Calculations on cubic MoFeRuZn (F-43m, #216) with r2SCAN (remark: metallic, and in good metals electrons carry most of the heat) yield a bulk over shear modulus of 3.27, a longitudinal sound speed of 5.42 km/s, a transverse sound speed of 2.52 km/s, a mean sound speed of 2.84 km/s, a Debye temperature of 354 K and a minimum lattice thermal conductivity of 1.0 W/(m K).